Q: What does rev-vdW-DF2 give for Nb on W's site beside N on S's site in free-standing monolayer 2H-WS2 (remark: such values missed their lab check)?
A: The transition level ε(0/1-) measured from the VBM is 0.84 eV, the transition level ε(0/1-) measured down from the CBM is 1.03 eV, the (0/-1) charge transition level relative to the vacuum level is -5.09 eV, the transition level ε(1-/2-) measured from the VBM is 1.89 eV, the transition level ε(1-/2-) measured down from the CBM is -0.03 eV and the (-1/-2) charge transition level relative to the vacuum level is -4.04 eV.

Q: What does DD-RSH-CAM give for Zr on Si's site in diamond cubic Si (Fd-3m) (remark: not converged with the cell's size; less sure for a partly filled d or f shell; a charge may not be stable)?
A: The transition level ε(2+/1+) measured from the VBM is 0.01 eV, the transition level ε(2+/1+) measured down from the CBM is 1.08 eV, the transition level ε(1+/0) measured from the VBM is 0.14 eV and the transition level ε(1+/0) measured down from the CBM is 0.95 eV.

Q: What does r2SCAN+rVV10 with HSE06 band edges give for Mo on B's site in h-BN (P63/mmc) (remark: less sure for a partly filled d or f shell; a charge may not be stable; the host's gap may be too narrow)?
A: The transition level ε(1-/2-) measured from the VBM is 5.29 eV and the transition level ε(1-/2-) measured down from the CBM is 0.23 eV.

Q: What does DFT-HSE06 give for a vacancy of S beside a vacancy of S across the layer in free-standing monolayer GeS (puckered) (remark: the defect holds the carrier little better than the perfect sheet does; an unsure charge correction; such values missed their lab check)?
A: The transition level ε(2+/1+) measured from the VBM is -0.39 eV, the transition level ε(2+/1+) measured down from the CBM is 2.85 eV and the (+2/+1) charge transition level relative to the vacuum level is -5.99 eV.

Task: estimate the DFT-HSE06 result for O<sub>Ge</sub> in diamond-cubic Ge (remark: an unsure finite-size correction; spin-orbit coupling matters here, and is left out; a less sure level; this method missed its lab check).
Answer: transition level ε(0/1-) measured from the VBM 0.25 eV and transition level ε(0/1-) measured down from the CBM 0.51 eV
As measured, Ge (Fd-3m) has a defect level above the valence band of 0.3 eV (for O, acceptor (0/-), substitutional).

Q: What does dielectric-dependent range-separated hybrid r2SCAN give for Si on an outer site of N in free-standing monolayer WSi2N4 (remark: a shallow level, mostly set by the cell's size; depends on the cell's size; such values missed their lab check)?
A: The transition level ε(0/1-) measured from the VBM is 0.80 eV, the transition level ε(0/1-) measured down from the CBM is 2.46 eV and the (0/-1) charge transition level relative to the vacuum level is -4.99 eV.

Q: What does DFT-HSE06 give for Ag<sub>Hf</sub> in monoclinic HfO<sub>2</sub> (remark: less sure for a partly filled d or f shell; the host's gap may be too narrow)?
A: The transition level ε(1-/2-) measured from the VBM is 2.09 eV, the transition level ε(1-/2-) measured down from the CBM is 3.60 eV, the transition level ε(2-/3-) measured from the VBM is 2.92 eV and the transition level ε(2-/3-) measured down from the CBM is 2.76 eV.

Task: estimate the r2SCAN+rVV10 with HSE06 band edges result for B<sub>i</sub> in hexagonal CdS (remark: a lower state may be missing; an unsure finite-size correction).
Answer: transition level ε(3+/1+) measured from the VBM 1.28 eV and transition level ε(3+/1+) measured down from the CBM 0.95 eV

Q: What does HISS give for V<sub>Hf</sub> in zircon-type HfSiO<sub>4</sub> (net spin moment: 2 μB for charge +2, 1 μB for charge +1, metastable defect configuration for charge +1) (remark: this method missed its lab check)?
A: The transition level ε(2+/1+) measured from the VBM is 1.38 eV and the transition level ε(2+/1+) measured down from the CBM is 6.83 eV.

Task: estimate the DFT-r2SCAN result for the H<sub>i</sub>–F<sub>i</sub> complex in α-quartz SiO<sub>2</sub> (P3<sub>2</sub>21) (most stable configuration of each charge state) (remark: one charge would lose its carrier to a band; not checked against measurements).
Answer: transition level ε(1+/0) measured from the VBM -0.61 eV, ∂(ε(+1/0) − E<sub>VBM</sub>)/∂P 137 meV/GPa and pressure dependence of the (+1/0) level depth below E<sub>C</sub>, d(E<sub>C</sub> − E<sub>T</sub>)/dP -44 meV/GPa

Q: What does DFT-HSE06 give for Pd<sub>Ga</sub> in hexagonal GaN (net spin moment: 2 μB for charge -1, 1 μB for charge -2)?
A: The transition level ε(1-/2-) measured from the VBM is 2.98 eV and the transition level ε(1-/2-) measured down from the CBM is 0.23 eV.

Q: What does r2SCAN+rVV10 give for substitutional defect Sc_Mo in an unsupported 2H-MoS<sub>2</sub> sheet one monolayer thick (remark: such values missed their lab check)?
A: The transition level ε(1+/0) measured from the VBM is -0.16 eV, the transition level ε(1+/0) measured down from the CBM is 1.93 eV, the (+1/0) charge transition level relative to the vacuum level is -6.32 eV, the transition level ε(0/1-) measured from the VBM is 0.77 eV, the transition level ε(0/1-) measured down from the CBM is 1.00 eV and the (0/-1) charge transition level relative to the vacuum level is -5.39 eV.

Q: What does DFT-HSE06 give for Ag<sub>i</sub> in corundum (Al<sub>2</sub>O<sub>3</sub>) (remark: a lower state may be missing; the guest may have taken a host atom's site; less sure for a partly filled d or f shell; the host's gap may be too narrow; this method missed its lab check)?
A: The transition level ε(3+/2+) measured from the VBM is 1.49 eV, the transition level ε(3+/2+) measured down from the CBM is 6.62 eV, the transition level ε(2+/1+) measured from the VBM is 2.45 eV, the transition level ε(2+/1+) measured down from the CBM is 5.66 eV, the transition level ε(1+/1-) measured from the VBM is 6.72 eV and the transition level ε(1+/1-) measured down from the CBM is 1.39 eV.

Task: estimate the DFT-HSE06 result for Re<sub>Mo</sub> in 2H-MoSe<sub>2</sub> (remark: spin-orbit coupling matters here, and is left out; less sure for a partly filled d or f shell).
Answer: transition level ε(1+/0) measured from the VBM 0.94 eV and transition level ε(1+/0) measured down from the CBM 0.47 eV

Q: What does DFT-HSE06 give for N on O's site in amorphous In-Zn oxide (In:Zn = 1:1) (at an O site originally bonded to Zn at 1.95 Å, In at 2.07 Å, Zn at 2.08 Å, In at 2.14 Å) (remark: a learned potential made the glass; not checked against measurements, and a related check on crystals missed; one site in one model)?
A: The transition level ε(1+/1-) measured from the VBM is 1.00 eV.

Task: estimate the DFT-HSE06 result for the H<sub>i</sub>–Al<sub>Mg</sub> complex in B1 MgO (most stable configuration of each charge state) (remark: the pair may not be bound; not checked against measurements).
Answer: transition level ε(2+/0) measured from the VBM 4.33 eV, ∂(ε(+2/0) − E<sub>VBM</sub>)/∂P 12 meV/GPa and pressure dependence of the (+2/0) level depth below E<sub>C</sub>, d(E<sub>C</sub> − E<sub>T</sub>)/dP 52 meV/GPa